Simulation summary

Q: What does LDA on r²SCAN+rVV10 geometries give for a TiC(001)/P4mm-PbZr0.5Ti0.5O3(001)/TiC(001) capacitor under short-circuit boundary conditions (17 cation planes thick, ending in PbO, ordered alloy, rock-salt TiC strained to fit the film, abrupt single-domain model) (remark: not checked against measurements; the electrode is strained by up to 7.7%; a band edge is near the Fermi level in r2SCAN+rVV10, so carriers may spill into the film)?
A: The electric field in the film perpendicular to the interfaces (positive in the polarisation direction) is -3.8 MV/cm.

Q: What does r2SCAN give for intergranular diffusion of Al along the Σ5 (310)[001] symmetrical tilt boundary in fcc Rh (remark: this method missed its lab check)?
A: The E_m of the substitutional Al–Rh vacancy pair along [001] is 0.87 eV, the E_m of the substitutional Al–Rh vacancy pair along [1-30] is 0.93 eV and the activation energy for migration of the Al interstitial or interstitialcy along [1-30] is 2.00 eV.